First-principles data

According to DFT-LDA, Al3 Zn2 in P-3m1 has an electronic density of states near the Fermi level (within about 0.4 eV) of 0.362 states/eV per atom. According to r²SCAN, C1 Cr1 N2 Ti2 in Immm has an electronic density of states near the Fermi level (within about 0.2 eV) of 0.216 states/eV per atom, a degree of spin polarisation around EF of -35.12 % and a maximum local spin moment of 2.312 Bohr magnetons. At the OFR2 level, the point defect Li(Sn) in Ir1 Sn2 in Fm-3m (1/16 substitution) shows an electronic density of states near the Fermi level (within about 0.4 eV) of 0.498 states/eV per atom. According to MACE-MPA-0 (machine-learned potential), an Au1 Ni1 Pd2(10-10) slab in R-3m (7.9 Å thick film) has a specific surface energy of 1.3 J m-2. At the r2SCAN+D4 level, the point defect O(N) in Al1 Ga1 N1 P1 in Pmc21 (1/8 substitution) shows a substitutional energy of -1.7 eV. According to GGA-PBEsol, the (110) surface of Ba2Nb2O7 in C2/m (6.2 Å film) has a specific surface energy of 0.5 J m-2. At the TASK level, the point defect Cr(Ge) in spinel Ni2GeO4 (1/4 substitution) shows a net magnetic moment of the simulation cell (spin only) of 18 Bohr magnetons and a maximum local spin moment of 2.317 Bohr magnetons. According to MACE-MPA-0 (machine-learned potential), the point defect Se(i)^{0} in Cd3 S5 Se1 Zn3 in P1 (supercell size: 24 atoms, reference: pure elements) has a defect formation energy of 1.5 eV. According to vdW-DF-cx, the point defect C(i)^{0} in Mo1 Rh7 in Fm-3m (Rh-rich case, periodic cell with 32 atoms) (remark: doubtful: it includes the strain energy of another functional's geometry) has a defect formation energy of 1.0 eV. According to PET-OMat-S (machine-learned potential), a Ba2 Mg1 P2(100) slab in Cmc21 (6.6 Å thick film) has a specific surface energy of 0.7 J m-2. At the r²SCAN level, the point defect Va(Sb)^{0} (site 2 of 7) in Al6 Ga1 Sb7 in R3m (42-atom simulation cell) (remark: doubtful) shows an average outward displacement of the defect's nearest neighbors of -0.345 Å and a largest displacement of a host atom of 0.631 Å. According to DFT-LDA, the (100) surface of LaBi3 in I4/mmm (9.4 Å film) has an electronic density of states near the Fermi level (within about 0.2 eV) of 0.649 states/eV per atom. According to r²SCAN, an ordered Mg0.2Zn0.8Zr(101) slab in P4/mmm (13.0 Å thick film) has an electronic density of states near the Fermi level (within about 0.2 eV) of 0.736 states/eV per atom. At the mBEEF level, a Pd3 Rh2(0001) slab in R-3m (11.1 Å thick film) shows an electronic density of states near the Fermi level (within about 0.2 eV) of 2.149 states/eV per atom. According to r2SCAN+D3(BJ), the point defect Va(Cl)^{0} (site 4 of 6) in Br1 Cl3 Sb1 in P1 (supercell size: 30 atoms, reference: pure elements) has a defect formation energy of 1.4 eV. According to PBEsol+DMFT, the point defect Mn(Ni) (site 4 of 4) in Al2 Mo1 Ni9 in P4/mmm (11.1% Mn-doped) has a highest long-lived on-site d-electron moment in the paramagnetic (PM) phase of 1.901 Bohr magnetons and a largest unscreened (instantaneous) d-shell local moment of 2.623 Bohr magnetons. According to r2SCAN+D3(BJ), a B1 C1 Pd1 Y1(100) slab in P4/nmm (9.3 Å thick film) has a work function φ of 3.6 eV. At the GGA-PBEsol level, a Co4 Ir3 Pt1(110) slab in P4mm (3.7 Å thick film) (remark: doubtful) shows an electronic density of states near the Fermi level (within about 0.2 eV) of 1.598 states/eV per atom. According to HSE, ordered Cd0.4Zn0.6Te in R3m has a calculated maximum gap around the Fermi energy of 1.712 eV and a calculated ε(lowest unoccupied) − ε(highest occupied) of 1.712 eV. Measurements on Cd0.4Zn0.6Te (alloy, zinc blende, F-43m) find an optical gap of 1.7 eV (film, direct; thermally evaporated, annealed at 400 C in Ar, UV-VIS-NIR spectroscopy). According to r²SCAN, MgY2Cd4 in C2/m has a mean Cd–neighbor distance (5 nearest neighbors) of 2.908 Å. At the HSE level, ordered RhIn0.2Al0.8 in P4/mmm shows a calculated VBM–CBM gap of 0.0 eV. According to r2SCAN+rVV10, Cl4 K2 Ni1 in I4/mmm has a magnetic moment per atom of 0.3 μB/atom. At the PET-OMat-S (machine-learned potential) level, Al2 As2 B1 P1 in P3m1 shows a formation energy of -0.1 eV/atom. According to vdW-DF2, a 2D sheet of Hf1 Se4 Te1 in P2/m (2-layer-thick film) has an electron affinity χ of 4.9 eV.